[r2SCAN+rVV10] KLi₈Ba₁₅Sc₈Si₁₆ [P1, triclinic]: net spin moment = 0.00 μB/atom